First-principles data

[HSE06] WOF₃ (P2₁2₁2₁): magnitude of the largest W magnetic moment within atomic spheres = 0.41 Bohr magnetons
[r2SCAN] Sc₃Mn₂RhGe₃ (scandium manganese rhodium germanide) (Amm2): atomic volume = 17.1 Å3/atom
[r2SCAN] V₃Ni₅ intermetallic (Cmmm): mean atoms-in-molecules (AIM) basin volume for V = 9.8 Å3, mean atoms-in-molecules (AIM) basin volume for Ni = 12.2 Å3
[r2SCAN] Ca₂Au₉Sn intermetallic (R3̄m): nearest-neighbour spacing d(Au–Au) = 2.76 Å, shortest Ca–Au distance = 3.13 Å, shortest Au–Sn distance = 3.24 Å